DFT-r2SCAN gives the 19 O atoms (those within 4 Å of the defect) at an O vacancy holding two H (charge 0; as two H on metals; the missing O was bonded to 2 In and 1 Zn; nearest metals In at 2.0 Å, In at 2.4 Å, Zn at 3.2 Å, Ga at 3.3 Å and Ga at 3.6 Å) in InGaZnO4 with an amorphous structure (remark: not checked against measurements; a learned potential made the glass) an average initial-state O 1s core-level binding energy shift relative to the same atoms in the defect-free structure of 0.00 eV.